First-principles data

[DFT-HSE06] SrCuGe (No. 194), biaxial ε∥ = -0.8%, (11-20) plane: electronic DOS in a window of about ±0.2 eV centered on the Fermi energy = 0.486 states/eV per atom, E_strain = 0.654 meV per atom, mean in-plane stress σ∥ (positive = tensile) = -0.636 GPa
[rev-vdW-DF2] TaSe2 (No. 166), uniaxial [11-20] strain of -2.25%, laterally clamped: electronic DOS in a window of about ±0.2 eV centered on the Fermi energy = 0.540 states/eV per atom, average Fermi velocity = 5.079 10⁵ m/s
[SCAN] Mg3ZnSTe3 (Pmm2) (remark: doubtful: it includes the strain energy of another functional's geometry): E_form = -1.00 eV atom⁻¹
[PET-OMat-S (machine-learned potential)] Ta2W4Nb (No. 166): isotropic shear modulus μ (Hill approximation) = 80.52 GPa, Hill-averaged Young's modulus = 217.5 GPa, single-crystal elastic constant C11 = 345.3 GPa, single-crystal elastic constant C12 = 189.1 GPa, single-crystal elastic constant C13 = 193.1 GPa, single-crystal elastic constant C33 = 345.5 GPa
[BLYP] Cu4TiS4 (I-42m): E_form = -0.67 eV atom⁻¹
[rVV10] AgAlTe2 (No. 115) (remark: without LO-TO splitting): highest-frequency Γ mode without LO–TO splitting = 324 cm^-1
[DFT-HSE06] Mo2NbSb (P42/mmc): calculated band gap = 0.00 eV
[DFT-PBEsol] PdPt5Ag2 (No. 71), -1.6% uniaxial deformation along [001]: lowest zone-center optical phonon frequency (negative if imaginary) = 83.09 cm^-1
[MS-PBEl] BaZnAl3 (No. 107): electronic DOS in a window of about ±0.2 eV centered on the Fermi energy = 0.333 states/eV per atom
[DFT-HSE06] InGa2AlAs4 (Amm2), -2% uniaxial strain along [100] (remark: without LO-TO splitting): highest-frequency Γ mode without LO–TO splitting = 361 cm^-1
[DFT-PBEsol] B4P2AsSb (No. 38): lowest zone-center optical phonon frequency (negative if imaginary) = 111.5 cm^-1
[DFT-r2SCAN] HfMnRu2 (P4/mmm), on the lattice of NbMnRu2: electronic DOS in a window of about ±0.2 eV centered on the Fermi energy = 0.464 states/eV per atom, average Fermi velocity = 4.743 10⁵ m/s, electron spin polarization in an energy window around EF = 54.23 %, maximum spin magnetic moment on a single atom = 3.668 Bohr magnetons
[PBEsol+DMFT] Ru3PtNi2 (No. 156): max. long-lived d moment (PM state) = 0.382 Bohr magnetons, instantaneous d-shell moment (maximum over sites) = 1.585 Bohr magnetons, quasiparticle mass enhancement = 1.747
[PET-MAD-S 1.6+D3(BJ) (machine-learned potential)] Cs2SN2 (R-3m) (remark: without LO-TO splitting): highest-frequency Γ mode without LO–TO splitting = 2334 cm^-1
[DFT-PBEsol] geikielite (MgTiO3), -2.4% uniaxial deformation along [1-100]: static relative permittivity = 18.6 [experiment: unstrained MgTiO3 (R-3): static permittivity = 17 (ceramic, at 5 GHz)]
[BEEF-vdW] VCrW (Fmm2): calculated band gap = 0.00 eV
[DFT-PBEsol] Cd5SSeTe3 (No. 160): volume = 30.9 Å³ per atom
[DFT-PBEsol] Ba3SrIn4N4 (I4mm): volume = 22.4 Å³ per atom
[PBEsol+D3(BJ)] ordered Sr0.25Ca0.75O (No. 221), biaxial ε∥ = +3%, (001) plane: volume = 14.7 Å³ per atom
[PBEsol+D3] AuSnAs (No. 160): volume = 27.5 Å³ per atom
[DFT (LDA)] KSr3Zn2 (No. 99): volume = 34.9 Å³ per atom
[r²SCAN-L] FrPtF6 (R-3m): calculated band gap = 0.00 eV
[DFT-r2SCAN] Hf3SnC (No. 221): volume = 18.2 Å³ per atom
[DFT-PBEsol] MgGe2S2Se (No. 139): extinction coefficient κ (λ = 193 nm) = 1.967
[HISS] AgHg2InSe4 (No. 121), biaxial ε∥ = -1%, (001) plane: calculated smallest direct gap = 0.805 eV, E_strain = 0.833 meV per atom, mean in-plane stress σ∥ (positive = tensile) = -0.519 GPa
[DFT-PBEsol] HfAg2Au (No. 139): Debye temperature from elastic wave velocities = 230.0 K
[BEEF-vdW] LaRuSn (No. 129): electronic DOS in a window of about ±0.2 eV centered on the Fermi energy = 1.024 states/eV per atom
[DFT-PBEsol] In2NbVO8 (P2): volume = 11.5 Å³ per atom
[DFT-HSE06] InGa2AsSb2 (No. 156), (10-10) plane strained biaxially by -4.5%, remaining dimensions unchanged: E_strain = 52.14 meV per atom, mean in-plane stress σ∥ (positive = tensile) = -7.105 GPa
[MACE-MPA-0 (machine-learned potential)] Cs2NbOF5 (No. 107) (remark: without LO-TO splitting): highest-frequency Γ mode without LO–TO splitting = 863 cm^-1
[r²SCAN+rVV10+SOC] MgSc2In (No. 63): electronic DOS in a window of about ±0.2 eV centered on the Fermi energy = 0.705 states/eV per atom
[DFT-HSE06] Mg6HgS6Se (No. 160): volume = 23.7 Å³ per atom